Simulation summary

At the EAM (force field) level, WPt7 in I4/mmm (remark: without LO-TO splitting) shows a highest Γ-point phonon frequency of 157 cm⁻¹.